Computed values

## 21R-SiC
HSE results
computed widest gap near the Fermi level: 2.742 eV
computed gap between filled and empty levels: 2.742 eV
expt.: band gap = 2.86 eV (21R, exciton energy gap, at 4.2 or 6 K)

## MnCo$_{2}$Ga$_{3}$ in P4/mmm
PET-OMat-S (machine-learned potential) results
lowest optical phonon at the zone centre (negative if imaginary): 101.7 cm⁻¹

## GeSi$_{2}$ in Fmmm, germanium-site gallium (next to 2 Ge and 2 Si), site fraction 1/12
r²SCAN+rVV10 results
substitution energy: 0.36 eV

## Pd5Au2Ag in Pbam, Cu substituting for Ag, 1 in 4
HSE results
substitution energy: -0.12 eV